{"compound": "cubic GaAs", "system": "C at the As position adjacent to Se at the As position (C(As)–Se(As)), in the q = 0 charge state", "method": "r2SCAN", "remark": "such values missed their lab check, which had only other elements; one k-point can split like atoms by about 0.3 eV", "mean initial-state Ga 2p binding energy shift of 2 atoms at 6.4 Å from the defect centre, relative to the pristine crystal [eV]": -0.12}